Simulation summary

[hybrid DFT (HSE06)] diamond cubic silicon, substitutional Fe, charge +1, spin 3/2, about Cs symmetry, nucleus: Fe with 4 Si at 2.36 to 2.43 Å, part of the defect and with the most spin (remark: transition-metal guests' couplings missed their lab check; not fully relaxed; may be spin-contaminated; not a gapped ground state in this method; sensitive to the k-mesh; the orbital term is left out, and may be large): principal ⁵⁷Fe hyperfine value (smallest in size) = 10.3 MHz, principal ⁵⁷Fe hyperfine value (middle in size) = -10.6 MHz, principal ⁵⁷Fe hyperfine value (largest in size) = -11.6 MHz, core-polarization part of the isotropic ⁵⁷Fe hyperfine coupling = -33.2 MHz